crystal, theory, remark, reaction energy (each species adsorbed separately) [eV]
CHCHCHCHCH(ads) → CHCHCCHCH(ads) + H(ads) on the Mo(110) surface, r2SCAN+rVV10//rev-vdW-DF2, not checked against measurements, -0.53